DFT results

tetragonal perovskite lead titanate, Sb substituting for Ti, with the pure elements as reservoirs / r²SCAN with HSE06 band edges (remark: not checked against measurements) / formation energy with Fermi level in mid gap 5.98 eV / most stable charge with Fermi level in mid gap 1 e